Computed values

Al1 Cu1 Mn1 (#129) was studied in r²SCAN, where its ρλ product along the least favorable axis equals 20.3 ×10⁻¹⁶ Ω m².
Within r²SCAN, Fe1 Ni1 Ru1 V1 (#47) is found to have a ρλ product along the least favorable axis of 11.0 ×10⁻¹⁶ Ω m² and a spin polarisation of the current of -39 %.
Au1 Mg4 Pd7 (#2) was studied in r²SCAN, where its ρλ product along the least favorable axis equals 16.2 ×10⁻¹⁶ Ω m².
Ba1 Ga2 Mg1 Ru1 (#123) was studied in r²SCAN, where its ρλ product along the least favorable axis equals 32.5 ×10⁻¹⁶ Ω m².
Within r²SCAN, Y3PtAgAuIn3 (P-6) is found to have a ρλ product along the least favorable axis of 42.2 ×10⁻¹⁶ Ω m².
Within r2SCAN+rVV10, La3CSe2 (Fddd) is found to have a ρλ product along the least favorable axis of 41.7 ×10⁻¹⁶ Ω m².
Within r²SCAN, C3 Ga1 Nb4 (#194) is found to have a ρλ product along the least favorable axis of 27.5 ×10⁻¹⁶ Ω m².
Within r²SCAN, Ge1 La12 Si5 (#71) is found to have a ρλ product along the least favorable axis of 59.3 ×10⁻¹⁶ Ω m².
Within r²SCAN, Ga1 In2 Mg1 Sn2 (#72) is found to have a ρλ product along the least favorable axis of 27.5 ×10⁻¹⁶ Ω m².
Within r²SCAN, Ca3MgPd4 (P4/mmm) is found to have a ρλ product along the least favorable axis of 19.2 ×10⁻¹⁶ Ω m².
Within r²SCAN, Ni1 Pd1 Ti4 (#123) is found to have a ρλ product along the least favorable axis of 18.7 ×10⁻¹⁶ Ω m².
Within r²SCAN, CuNi2Co3S8 (R3m) is found to have a ρλ product along the least favorable axis of 33.7 ×10⁻¹⁶ Ω m².